At the r2SCAN meta-GGA level, the (101) surface of tetragonal NaCuZnSiS<sub>4</sub> [I-4] shows a specific surface energy of 0.4 J/m².

At the r2SCAN meta-GGA level, CsTh6Al7Si11 [P-6m2] shows an E<sub>form</sub> of -0.5 eV atom⁻¹.

At the MS2 level, rhombohedral Lu<sub>6</sub>MgPt<sub>7</sub> [R-3] shows a cell volume per atom of 19 Å³ per atom.

At the r2SCAN+rVV10 level, rhombohedral Ba<sub>3</sub>MgCdAs<sub>2</sub>Se<sub>2</sub> [R3m] shows an E<sub>form</sub> of -1.6 eV atom⁻¹.

According to r2SCAN meta-GGA, tetragonal Sc<sub>5</sub>MgCu<sub>4</sub> [P4/m] has a calculated energy gap of 0.0 eV.

According to r2SCAN meta-GGA, monoclinic ordered CaGa<sub>1.75</sub>Al<sub>0.25</sub>O<sub>4</sub> [Pm] has a Young modulus of 268 GPa.

According to a learned potential, on slabs that it relaxed and DFT didn't, triclinic RbTi<sub>2</sub>O<sub>4</sub> [P-1] has a Wulff-averaged surface energy from slabs optimized by a machine learning interatomic potential without DFT relaxation of 0.65 J/m², a percentage area of the dominant form in the equilibrium habit, from slabs optimised with a machine-learned interatomic potential and not DFT of 42 %, a Wulff shape flatness (MLIP-relaxed slabs, no DFT relaxation) of 1.8, an elongation of the equilibrium crystal shape from slabs relaxed with a machine-learned potential rather than DFT of 1.45 and an ECS sphericity from MLFF-relaxed slabs without DFT relaxation of 0.81.

At the HSE06 hybrid DFT level, monoclinic dibarium trisilicate [P2<sub>1</sub>/c] shows a calculated E<sub>g</sub> (direct) of 6.23 eV, a calculated band gap in the presence of spin-orbit coupling of 6.23 eV, a volumetric mass density of 3.90 g/cm3 and an energy relative to competing phases of 13 meV per atom. Experimentally, it has a density of 3.93 g/cm³.

At the r2SCAN meta-GGA level, hexagonal LiZr<sub>2</sub>TaC<sub>2</sub>S<sub>2</sub> [P6<sub>3</sub>mc] shows a cell volume per atom of 14 Å³ per atom.

According to the study of adsorption in BEEF-vdW (on RPBE's structures), the (001) surface of orthorhombic TaPt<sub>3</sub> [Pmmn] (slab: large) has a BEEF-vdW error estimate for E<sub>ads</sub>(C) of 0.25 eV, a BEEF-vdW error estimate for E<sub>ads</sub>(O) of 0.17 eV and a BEEF-vdW ensemble uncertainty in the adsorption energy difference between C and O of 0.34 eV.

At the r2SCAN meta-GGA level, cubic Zr<sub>2</sub>CoSb<sub>2</sub> [F-43m] shows a shear modulus G of 56 GPa and a Young modulus of 145 GPa.

At the r2SCAN meta-GGA level, hexagonal Y<sub>2</sub>Si<sub>3</sub>O<sub>9</sub> [P6<sub>3</sub>/mcm] shows a bulk elastic modulus of 138 GPa.